Crystal, Space group, Case, Method, Remark, Result
AsSe2, -, nanosheet, DFT-HSE06, -, electron affinity 3.9 eV
MgZr3Pt2PdAl2, #38, "(110) face, 6.9 Å thick", PET-OMAD-S (machine-learned potential), -, surface energy γ 1.8 J/m²
Al4N2PAs, #156, -, DFT-PBEsol, -, ΔH_f -0.6 eV atom⁻¹
TaRuCu4, #216, -, DFT-PBEsol, -, DOS near E_F (about ±0.4 eV) 0.617 states/eV per atom
HfNi2Si2, #139, -, TM, -, DOS near E_F (about ±0.4 eV) 0.563 states/eV per atom
ZrNbSi2As2, #99, -, DFT-PBEsol, -, DOS near E_F (about ±0.4 eV) 0.274 states/eV per atom
TiCu2, #194, "(10-10) face, 4.2 Å thick", DFT-r2SCAN, -, DOS near E_F (about ±0.2 eV) 0.693 states/eV per atom; spin polarization ratio near the Fermi energy 17.54 %; highest spin magnetic moment among all atomic sites 0.932 μ_B
In2Ga4AsSb5, #156, "Sn atom occupying a Sb lattice site (Sn_Sb) (site 3 of 5), sublattice concentration 1/15", BEEF-vdW, "doubtful: the moment doesn't fit the electron count, so bands are partly filled on this k-mesh", total spin moment m_s of the cell 0.701 μ_B; highest spin magnetic moment among all atomic sites 0.090 μ_B